First-principles data

CuPdO<sub>2</sub> [Pmmm] / r2SCAN+U / formation energy from the elements -0.71 eV/atom
Li2BaSn [Pmmn] / DFT (r2SCAN) / volume 28.4 A^3/atom
TiW4Si3 [I4/mcm], (411) surface / DFT (r2SCAN) / electron work function 4.28 eV
VRhGa<sub>2</sub> [P4/mmm] / DFT (r2SCAN) / volume 14.1 A^3/atom